Computed values

| Formula | Space group | Theory | Remark | Maximum zone-center phonon frequency (no LO-TO splitting) [cm^-1] |
|---|---|---|---|---|
| GeHgSe | No. 31 | r2SCAN+rVV10 | without LO-TO splitting | 223 |
| AsTe | No. 5 | r2SCAN+rVV10 | has imaginary modes; without LO-TO splitting | 226 |
| AgBr2Cs | No. 129 | r2SCAN+rVV10 | without LO-TO splitting | 165 |
| α-MnO4S | - | r2SCAN+U | without LO-TO splitting | 1239 |
| Rb2NaMnO4 | P21/m | r2SCAN+U | without LO-TO splitting | 821 |
| Ba4In2S5Se2 | No. 127 | r2SCAN+rVV10 | without LO-TO splitting | 364 |
| SiTe | No. 36 | r2SCAN+rVV10 | without LO-TO splitting | 508 |
| Ti3TaC4 | Cmmm | DFT (r2SCAN) | without LO-TO splitting | 774 |